Calculated properties

| Formula | Space group | System | Theory | Remark | Result |
|---|---|---|---|---|---|
| Ge-Ge cleavage by F⁻(aq) in SiGe modeled as the GeH(GeH3)(SiH3)-GeH3 cluster | - | direct reaction in 1 M etchant without forming an adduct, 3 extra explicit solvent waters | LC-ωPBE-D3(BJ)/SMD//B3LYP-D4 | this method missed its lab check; no saddle was found, so a constrained structure stands in for it | free energy of TS1 (forming Ge-F, breaking Ge-Ge) relative to isolated reactants at 25 °C 171.6 kJ mol⁻¹ |
| cubic platinum | Fm-3m, No. 225 | unsupported (100) film with a thickness of 0.39 nm, made, 2 monolayers | GGA-PBEsol | - | N(EF) 2.06 states/(eV atom) |
| polar orthorhombic (Pca21) HfO2 with Ba on 6.25% of the cation sites and Mo on 6.25% of the cation sites | - | σ = 0, Hf28Ba2Mo2O64 SQS (one configuration), monodomain, direction 1 = longest axis, direction 3 = +P defined from the fluorite structure | r²SCAN | not checked against measurements | piezoelectric coefficient e33 -2.60 C/m2; piezoelectric coefficient e31 -4.17 C/m2; piezoelectric coefficient e32 -2.10 C/m2; piezoelectric coefficient e15 -0.57 C/m2; piezoelectric coefficient e24 0.78 C/m2 |
| interstitial H atom near the interface of Al2O3 with Al0.25Ga0.75N(0001) | - | a-Al2O3 on Ga-face Al0.25Ga0.75N(0001), interface 1, 5.0 Å into the a-Al2O3, 1 O neighbours for q = +1, 2 Al for q = -1 | HSE | one site in one model; its depth differs with its charge; this method missed its lab check | defect transition level (+1/-1) above EV of Al0.25Ga0.75N 3.14 eV; (+1/-1) charge transition level below the CBM of Al0.25Ga0.75N 0.57 eV; ε(+1/-1) − E_VBM, a-Al2O3 3.76 eV; EC − Et (+1/-1, a-Al2O3) 1.67 eV |
| a-SiCN:H with 21 at.% H (modeled as Si46N32C26H28) | - | reaction Si-C + NH3 → Si-NH2 + H-C of one molecule with one Si-C bond, one bond chosen as representative, 1.9 Å long, coordination 2 N + 2 C at the attacked Si and 2 H + 2 Si at the leaving C, angles to the bond at that C 107°, 110°, 112° | r2SCAN on r2SCAN+rVV10 geometries | the same calculation in r2SCAN+rVV10 missed its lab check on reaction energies; the glass is a bond-switching model; this glass's gap and easiest reactions may be those of defects | energy of reaction from the separated gas molecule and glass, negative when energetically favored 0.68 eV |
| one Re atom on free-standing graphene with a six-atom hole (one ring) whose 6 rim atoms each carry one H | - | - | HSE06+rVV10 on r2SCAN+rVV10 geometries | not checked against measurements; a trap on the path costs more to leave; assumes that the spin changes freely | energy barrier for passing through the monolayer from the landing site 0.80 eV |
| α-cristobalite SiO2(101) slab terminated by 2.4 Me3SiO and 2.4 OH groups per nm² of surface | - | C atom (in C3H6O2; bonded to 2 H and 2 C) of reacted EtCOOH (turned into C4H9O2 (with CH3 from the slab, on Si)), θ = 0.61 nm⁻² | HSE06 ΔSCF on r2SCAN+rVV10 geometries | its lab check passed, but had no case like this; one of several forms of this termination; other products may be lower | C 1s binding energy (referenced to the vacuum level of the adsorbate-free surface, calibrated to one measured line) 289.44 eV |
| one H2 molecule on free-standing pristine monolayer InSe | - | in its well within the opening | r2SCAN+rVV10 | - | largest shift in position of a sheet atom 0.12 Å; net spin magnetisation 0.00 μB |